Computed values

[rev-vdW-DF2//r2SCAN+rVV10] amorphous HfO2 with 6.7 OH per nm², reaction Hf(NMe2)4 → HfC8H24N4(H)* (in which the surface's O-H bond parts, with what it took from the surface in brackets; Hf(NMe2)4 = tetrakis(dimethylamido)hafnium) at a full inhibitor layer of hexamethyldisilazane (bound by SiMe3(NHSiMe3) + H* → SiC3H9* + SiC3H11N; 2.5 per nm²), less one molecule per cell,, 1.19 nm² cell (remark: not checked against measurements; a product has no bond to the surface, and might desorb; one patch of a glass that a learned potential made): energy change of reaction from isolated reactants to adsorbed products = -0.83 eV
[optB88-vdW//rev-vdW-DF2] the reaction SiCl2I* → SiCl2* + I* on Ni/Si-terminated NiSi(111) (remark: not checked against measurements): reaction energy relative to isolated adsorbed species, without coadsorbate interactions = -0.64 eV
[optB88-vdW//r2SCAN+rVV10] bare (110) face of tungsten, reaction Ru(tmm)(CO)3 → Ru(tmm)(CO)2* + CO* (Ru(tmm)(CO)3 = tricarbonyl(trimethylenemethane)ruthenium) at a full inhibitor layer of butanal (bound by butanal → C4H7O* + ½ H2; 4.0 per nm²), less one molecule per cell,, slab cell with a surface area of 1.48 nm² (remark: not checked against measurements; the inhibitors move aside, over an unknown barrier): energy change of reaction from isolated reactants to adsorbed products = -2.17 eV
[rev-vdW-DF2//r2SCAN+rVV10] amorphous SiO2 with 4.1 Si-CH3 per nm², etch step (*O)3Si(CH3) + HF(g) → (*O)3SiF + CH4(g) (HF replacing CH3), one Si at the site coordinated before the step to O at 1.62, 1.64 and 1.67 Å and C at 1.85 Å, 1.45 nm² simulation cell (remark: not checked against measurements; may include the release of crowding strain; one patch of a glass that a learned potential made; one site of one small amorphous model): reaction energy from the separated reactants to the separated products = -1.58 eV, reaction energy from the separated reactants to the adsorbed products, before desorption = -1.78 eV, product desorption energy = 0.20 eV
[RPBE//rev-vdW-DF2] the reaction AlH3I* → AlH3* + I* on Al-terminated γ-TiAl(110) (remark: this method puts whole depositions too far uphill; a bond is so stretched that an adsorbate may be little more than its pieces): reaction energy relative to isolated adsorbed species, without coadsorbate interactions = 0.52 eV
[HSE06-D3(BJ)//r2SCAN+rVV10] H-passivated Si(110) with a single H bonded to every outermost Si atom, reaction Si-H* + SnCl4 → Si-SnCl3* + HCl, slab cell with a surface area of 1.25 nm² (remark: not checked against measurements): energy change of reaction from isolated reactants to adsorbed products = -0.61 eV, reaction energy from the separated reactants to the separated products = -0.33 eV, desorption energy of the gaseous by-product = 0.28 eV
[r2SCAN+rVV10] amorphous Si₃N₄ with 4.3×10¹⁴ cm⁻² NH₂ and 4.3×10¹⁴ cm⁻² NH, reaction N-H* + HfCl4 → N-HfCl3* + HCl at a full inhibitor layer of methanesulfonic acid (bound by MeSO3H + NH2* → CH3SO3* + NH3; 3.4 per nm²), less one molecule per cell,, slab cell with a surface area of 1.16 nm² (remark: not checked against measurements; its edge-sharing tetrahedra may be unusually reactive; one patch of a glass that a learned potential made; the slab has a lower form): energy change of reaction from isolated reactants to adsorbed products = -0.57 eV, reaction energy from the separated reactants to the separated products = -0.12 eV
[RPBE//rev-vdW-DF2] surface reaction Al(CH₃CH(CH₂)CH₃)3(ads) + CuCl(ads) → Al(CH₃CH(CH₂)CH₃)3Cl(ads) + Cu(ads) on θ-CuAl₂(001) with Al termination (remark: this method puts whole depositions too far uphill; the surface itself rearranges): reaction energy relative to isolated adsorbed species, without coadsorbate interactions = -0.08 eV
[rev-vdW-DF2] elementary step SiH₂OC(CH₃)(CHC(CH₃)(O))* → SiHOC(CH₃)(CHC(CH₃)(O))* + H* over the Mo(321) slab (remark: not checked against measurements): reaction energy relative to isolated adsorbed species, without coadsorbate interactions = -0.42 eV
[r2SCAN+rVV10//rev-vdW-DF2] cyclo[CH₂CH₂CH₂CH₂CHCH]* → cyclo[CH₂CH₂CH₂CHCHCH]* + H* on Cu(111) (remark: not checked against measurements): reaction energy relative to isolated adsorbed species, without coadsorbate interactions = 0.32 eV
[rev-vdW-DF2] Al(Me-amd)(CH₃)₂* → Al(CH₃)₂* + Me-amd* on Al/Ni-terminated NiAl(110), Me-amd: N,N'-dimethylacetamidinate (remark: this method puts whole depositions too far uphill): reaction energy relative to isolated adsorbed species, without coadsorbate interactions = 0.18 eV
[rev-vdW-DF2] reaction CoH(tmeda)Cl* + H* → Co(tmeda)Cl* + H2* on Al/Co-terminated CoAl(110), tmeda: tetramethylethylenediamine (remark: this method puts whole depositions too far uphill; the program warned about an electronic state): reaction energy relative to isolated adsorbed species, without coadsorbate interactions = 1.43 eV